First-principles data

Formula	Space group	Case	Method	Result
V2Al5Fe	Cmmm	-	MS-PBEl	density of states within about 0.2 eV of the Fermi level 0.318 states/eV per atom; spin polarisation near the Fermi level -74.77 %; largest spin moment on one atom 2.708 μB
MnCo3	P-6m2, No. 187	fixed WCo3 cell	PBEsol	orbital moment of the most magnetic element -0.003 μB
PtTaF6	C2/m, No. 12	under biaxial strain of -3.6% in the (100) plane	r²SCAN+rVV10	longest distance from Pt to its first shell of neighbours 2.153 Å
HfCrN	P4/nmm	+2% uniaxial strain along [001]	r2SCAN	lattice constant a 3.091 Å; lattice constant c 7.514 Å; density 11.31 g/cm³; mean distance to the nearest neighbour 2.152 Å; shortest distance from Cr to its first shell of neighbours 2.129 Å; longest distance from Cr to its first shell of neighbours 2.129 Å